First-principles data

α-cristobalite SiO2(101) surface with 4.9 single silanol groups per nm², band of the antisymmetric deformation of CH3 bonded to Si (6 modes per cell) at the reacting site after the step O-H* + SiMe3(NMe2) → O-SiMe3* + HNMe2, cell area 1.6 nm² / DFT-PBEsol (remark: not checked against measurements; the product may have lower forms) / out-of-plane IR intensity per cell: 10 km/mol